GaSb (F-43m), interstitial Zn at the Ga core of the 30° Shockley partial, Burgers vector 1/6⟨112⟩, line along ⟨110⟩, glide plane (111), core structure: glide set, with its core atoms paired along the line, one defect per 17.3 Å of line by r²SCAN => nearest-neighbour distance of Zn in the bulk, charge state 0 2.57 Å, Lowdin charge of Zn, bulk defect in charge state 0 1.18 e, V_rel in bulk (charge state 0) 15.6 Å³
hexagonal Ti₃SiC₂ (titanium silicon carbide) (#194), Zr replacing Si (Zr_Si) by optB86b-vdW on r²SCAN geometries (remark: not checked against measurements) => solution energy of Zr relative to bulk Zr and bulk Si 1.48 eV
amorphous oxide with a metal composition of In:Ga:Zn = 5:1:3, O atom (neighbours Zn at 1.91 Å (which has 4 O), In at 2.00 Å (4 O), In at 2.02 Å (5 O)), defect-free, quenched sample 5 by r²SCAN ΔSCF (remark: not checked against measurements; a learned potential made the glass) => ΔE_B(O 1s) with respect to the pristine-film O average -0.25 eV
orthorhombic YSi (yttrium monosilicide) (#63), complex of an O interstitial defect and a Si vacancy defect (Oᵢ–Vac_Si) by RPBE + defect scattering theory (remark: not checked against measurements) => average residual resistivity per at.% over crystal directions, dilute limit 81.6 μΩ cm per at.%